First-principles data

formula & symmetry & theory & result \\
\hline
VW8 & I4/mmm & r²SCAN & density of states within about 0.2 eV of the Fermi level 0.381 states/eV per atom \\
Co$_{4}$Ni$_{4}$Ti$_{3}$Zn$_{4}$Zr & I222, #23 & r²SCAN & volume 12 Å³/atom \\